Formula	Symmetry	Theory	Result
V2Pd8Pt	No. 12	DFT-r2SCAN	NN V–Pd separation 2.65 Å; NN Pd–Pt separation 2.73 Å
LiYZnP2	P3m1	DFT-r2SCAN	NN Zn–P separation 2.42 Å; NN Li–P separation 2.46 Å; NN Y–P separation 2.81 Å
Ca2Zn2Ga3	No. 12	DFT-r2SCAN	first-neighbor distance r(Ga–Ga) 2.58 Å; NN Zn–Ga separation 2.61 Å; NN Ca–Ga separation 3.02 Å
MgMn3O(PO4)3	No. 11	r2SCAN+U	NN P–O separation 1.48 Å; NN Mn–O separation 1.86 Å; NN Mg–O separation 1.96 Å
RbKCuCl4	P21/m	r2SCAN+U+rVV10	NN Cu–Cl separation 2.20 Å; NN K–Cl separation 3.08 Å; NN Rb–Cl separation 3.26 Å
GdB12H12	No. 9	DFT-r2SCAN	NN B–H separation 1.18 Å; NN Gd–H separation 2.41 Å
TaNi2P2	No. 164	DFT-r2SCAN	NN Ni–P separation 2.17 Å; NN Ta–P separation 2.60 Å
CaPt2Au3	No. 191	DFT-r2SCAN	first-neighbor distance r(Au–Au) 2.74 Å; NN Pt–Au separation 2.76 Å; NN Ca–Pt separation 3.16 Å
Li2AtBr	No. 156	r2SCAN+rVV10	NN Li–Br separation 2.49 Å; NN Li–At separation 2.78 Å
ScGaAl	No. 71	DFT-r2SCAN	NN Ga–Al separation 2.51 Å; NN Sc–Ga separation 2.98 Å
TlLa(CO3)2	No. 15	DFT-r2SCAN	NN C–O separation 1.27 Å; NN La–O separation 2.42 Å; NN Tl–O separation 2.87 Å
Mn2PtAu6	No. 12	DFT-r2SCAN	first-neighbor distance r(Au–Au) 2.78 Å; NN Mn–Pt separation 2.78 Å; NN Mn–Au separation 2.79 Å
MgPt4Cu3	Pmma	DFT-r2SCAN	NN Pt–Cu separation 2.60 Å; NN Mg–Pt separation 2.66 Å
CoSb2O3Cl2	P-1	r2SCAN+U+rVV10	NN Sb–O separation 1.99 Å; NN Co–O separation 2.00 Å; NN Co–Cl separation 2.39 Å
Sc5Mg2Ir2Pd	P4/mbm	DFT-r2SCAN	NN Sc–Ir separation 2.61 Å; NN Sc–Pd separation 2.87 Å; NN Mg–Ir separation 2.96 Å
Sc2GaTe	No. 63	DFT-r2SCAN	first-neighbor distance r(Ga–Ga) 2.62 Å; NN Sc–Ga separation 2.76 Å; NN Sc–Te separation 2.92 Å